Formula	Space group	Functional	Result
RbBiZnTe₃	P2₁/m	r²SCAN+rVV10	nearest neighbours (Zn–Te) 2.64 Å; nearest neighbours (Bi–Te) 2.98 Å; nearest neighbours (Rb–Te) 3.67 Å
C₁₇H₁₄AuClN₂	P1̄	r²SCAN+rVV10	nearest neighbours (H–C) 1.08 Å; nearest neighbours (C–C) 1.35 Å; nearest neighbours (N–C) 1.35 Å; nearest neighbours (Au–C) 1.97 Å; nearest neighbours (Au–Cl) 2.30 Å
Zr₃Ir₂PtAl₃	P6̄2m	DFT (r2SCAN)	nearest neighbours (Pt–Al) 2.57 Å; nearest neighbours (Ir–Al) 2.68 Å; nearest neighbours (Zr–Ir) 2.80 Å
C₂₀H₂₀Cl₂MnN₄O₂	P1̄	r²SCAN+rVV10	nearest neighbours (H–O) 0.98 Å; nearest neighbours (H–C) 1.08 Å; nearest neighbours (N–C) 1.33 Å; nearest neighbours (C–C) 1.38 Å; nearest neighbours (Mn–O) 2.21 Å; nearest neighbours (H–Cl) 2.27 Å
Pd₂InTe₃	P3̄m1	r²SCAN+rVV10	nearest neighbours (Pd–Te) 2.65 Å; nearest neighbours (Pd–In) 2.83 Å
Ti₃PtAl₂C	Fd3̄m	DFT (r2SCAN)	nearest neighbours (Ti–C) 2.17 Å; nearest neighbours (Pt–Al) 2.52 Å
Ca₃V₂Si₄O₁₄	C2/c	r²SCAN+U	nearest neighbours (Si–O) 1.59 Å; nearest neighbours (V–O) 1.89 Å; nearest neighbours (Ca–O) 2.21 Å
Mg2Au2Sb	P4/mbm	DFT (r2SCAN)	nearest neighbours (Mg–Au) 2.80 Å; nearest neighbours (Au–Sb) 3.02 Å
Ba2GaZrTe5	Cmc21	r²SCAN+rVV10	nearest neighbours (Ga–Te) 2.59 Å; nearest neighbours (Zr–Te) 2.84 Å; nearest neighbours (Ba–Te) 3.45 Å
Ba(OH)Br·4H₂O	P1̄	r²SCAN+rVV10	nearest neighbours (O–H) 0.97 Å; nearest neighbours (H–Br) 2.36 Å; nearest neighbours (Ba–O) 2.74 Å
YbPtGe2	Immm	DFT (r2SCAN)	nearest neighbours (Ge–Ge) 2.42 Å; nearest neighbours (Pt–Ge) 2.49 Å; nearest neighbours (Yb–Ge) 2.99 Å; nearest neighbours (Yb–Pt) 3.21 Å
C₆H₂Br₂Cl₃NO	P2₁/c	r²SCAN+rVV10	nearest neighbours (H–N) 1.02 Å; nearest neighbours (C–H) 1.08 Å; nearest neighbours (C–O) 1.22 Å; nearest neighbours (C–N) 1.34 Å; nearest neighbours (C–C) 1.39 Å; nearest neighbours (C–Cl) 1.76 Å
Ba₈PtAu₂In	P2/m	DFT (r2SCAN)	nearest neighbours (Ba–Pt) 3.12 Å; nearest neighbours (Ba–Au) 3.31 Å; nearest neighbours (Ba–In) 3.46 Å
BaAu₆Sn₈	R3̄	DFT (r2SCAN)	nearest neighbours (Au–Sn) 2.72 Å; nearest neighbours (Ba–Au) 3.39 Å
Ca₂NiPt₃Ga₄	P4̄m2	DFT (r2SCAN)	nearest neighbours (Ni–Ga) 2.46 Å; nearest neighbours (Pt–Ga) 2.46 Å; nearest neighbours (Ca–Pt) 3.19 Å
C₁₄H₁₉NO₃	Cc	r²SCAN+rVV10	nearest neighbours (H–O) 0.98 Å; nearest neighbours (H–N) 1.02 Å; nearest neighbours (C–H) 1.08 Å; nearest neighbours (C–O) 1.25 Å; nearest neighbours (C–C) 1.38 Å